- SnGe2Si3C6 [P-62m, No. 189]: LDA (remark: doubtful: the cell and its end members may not have kept one structure) excess enthalpy over a mechanical mixture of P-6m2 GeSiC2 and P-6m2 SnSiC2 -25.61 meV per atom